At the B2GP-PLYP-D3(BJ)//ωB97X-D3(BJ) level, I⁻ production by DEA to gas-phase ZrOI with ZrO as the neutral fragment (remark: not checked against measurements; a ground state's spin is unsure) shows a thermodynamic threshold energy at 0 K of 0.60 eV.
At the r2SCAN-D4//ωB97X-D3(BJ) level, the gas-phase dissociative electron attachment e⁻ + MoMe(CO)3 → MoMe(CO)2⁻ + CO (remark: not checked against measurements; a ground state's spin is unsure) shows a thermodynamic threshold energy at 0 K of 0.42 eV.
According to B2GP-PLYP-D3(BJ)//ωB97X-D3(BJ), the gas-phase dissociative ionization e⁻ + La(iPr-fmd)2 → La(iPr-fmd) + iPr-fmd⁺ (rearranged) + 2 e⁻ (iPr-fmd: N,N'-diisopropylformamidinato) (remark: not checked against measurements; a ground state's spin is unsure) has a thermodynamic threshold energy at 0 K of 10.42 eV.
At the B2GP-PLYP-D3(BJ)//ωB97X-D3(BJ) level, gas-phase formation of the bare Sb⁺ ion via e⁻ + Sb(SiH3) → Sb⁺ + SiH3 + 2e⁻ (remark: not checked against measurements; an atom's spin-orbit lowering may be too small) shows a thermodynamic threshold energy at 0 K of 10.79 eV.
According to B2GP-PLYP-D3(BJ)//ωB97X-D3(BJ), dissociative electron ionisation of an isolated WCl3Br2 molecule into WCl3Br⁺, atomic bromine and 2 outgoing electrons (remark: not checked against measurements) has a thermodynamic threshold energy at 0 K of 10.18 eV.
At the CCSD(T)//ωB97X-D3(BJ) level, the gas-phase dissociative electron attachment e⁻ + InMe(OH) → InMe + OH⁻ (remark: not checked against measurements) shows a thermodynamic threshold energy at 0 K of 0.65 eV.
At the r2SCAN-D4//ωB97X-D3(BJ) level, the gas-phase dissociative ionization e⁻ + MoCp2H → MoCpH⁺ + Cp + 2 e⁻ (remark: not checked against measurements) shows a thermodynamic threshold energy at 0 K of 11.08 eV.
At the B2GP-PLYP-D3(BJ)//ωB97X-D3(BJ) level, the gas-phase ion-pair formation e⁻ + HfCl3(NHMe) → HfCl3⁻ + NHMe⁺ (rearranged) + e⁻ (remark: not checked against measurements) shows a thermodynamic threshold energy at 0 K of 9.11 eV.